Computed values

[r2SCAN meta-GGA] La3Ga2Ge3 (Cmcm): real part ε_1 of the complex permittivity for 633 nm light = 6.5, imaginary permittivity ε″ at 633 nm = 20